Computed values

## CoNi [R-3m], (0001) slab
DFT-r2SCAN results
adsorption energy of F by r2SCAN: -0.822 eV

## CdIn2GeAs4 [I-42m], (211) slab
DFT-r2SCAN results
surface energy: 0.7 J/m2